## tetragonal IS4Ti2Y (P4/mmm), (001)-plane biaxial strain: -3%, cell clamped out of plane
r²SCAN results
average DOS within approximately ±0.2 eV of the Fermi level: 0.579 states/eV per atom
elastic strain energy: 35.38 meV per atom
average in-plane normal stress (+ tensile, − compressive): -7.625 GPa

## monoclinic C14H8S6 (P21/c), external pressure of 2 GPa
rVV10 results
hole conductivity effective mass (directional harmonic mean): 1.911 mₑ

## HP1-silicon disulfide (P21/c), applied [010]–[100] shear of +3.6%
HSE06+D3 results
me*: 0.64 mₑ

## rhombohedral CN4V5 (R-3m)
PBEsol results
average DOS within approximately ±0.2 eV of the Fermi level: 0.771 states/eV per atom